{"formula": "rock-salt SnC (0 0 1)", "case": "7.1 Å thick layer", "xc": "PBEsol", "work function Φ [eV]": 4.41}
{"formula": "YTi2Ga4 (1 0 1)", "sg": "I4/mmm", "case": "12.5 Å thick layer", "xc": "LDA", "work function Φ [eV]": 4.66}
{"formula": "HfNi2Si2 (1 0 0)", "sg": "I4/mmm", "case": "9.3 Å thick layer", "xc": "PBEsol", "work function Φ [eV]": 4.72}
{"formula": "MnFeNi2 (1 0 0)", "sg": "I-4m2", "case": "3.6 Å thick layer", "xc": "PBE", "work function Φ [eV]": 4.07}